{"formula": "an O vacancy with added 2 H near the interface of amorphous Al2O3 on β-Ga2O3(-201)", "case": "3.1 Å into the amorphous Al2O3 from interface 1", "xc": "r2SCAN", "remark": "one site in one model; a lower structure may be missing; the passivant doesn't stay bonded at the defect; its depth differs with its charge; not checked against measurements", "binding energy (positive if bound) relative to 2 separate atoms of interstitial H 5.3 Å into the amorphous Al2O3 (Fermi level at the VBM of β-Ga2O3) [eV]": -1.83, "binding energy (positive if bound) relative to 2 separate atoms of interstitial H 5.3 Å into the amorphous Al2O3 (Fermi level at mid-gap of β-Ga2O3) [eV]": -1.83}